First-principles data

Within GGA-PBEsol, ScAl2InO6 (space group R3) is found to have a calculated energy band gap of 3.4 eV.
cubic aluminum nitride (space group No. 216) was studied in HSE06@PBE, where its calculated energy band gap equals 4.6 eV. In experiments on it, the band gap is 5.34 eV (zinc blende, indirect).
A 2D sheet of vanadium(V) oxide (-1.5% uniaxial strain along the shortest lattice vector) was studied in HSE06 hybrid DFT, where its calculated energy band gap equals 3.7 eV.
Within DFT-LDA, CrFeCoSi (space group F-43m) (at 5 GPa) is found to have a calculated energy band gap of 0.0 eV.
Within HSE06@PBE, trigonal Mg₂ZnO₃ (space group No. 164) (biaxially strained by -0.75% in the (0001) plane) is found to have a calculated energy band gap of 5.0 eV.
rock-salt lanthanum nitride (-1.2% [001] uniaxial strain) was studied in r²SCAN+rVV10, where its calculated energy band gap equals 0.0 eV.
α-GeSe (space group Pnma) was studied in r2SCAN meta-GGA, where its calculated energy band gap equals 0.8 eV. Measurements on it find a band gap of 1.16 eV (orthorhombic).
monoclinic Ti₃SnO₈ (space group No. 12) (biaxially strained by +2.4% in the (001) plane) was studied in HSEsol, where its calculated energy band gap equals 3.2 eV.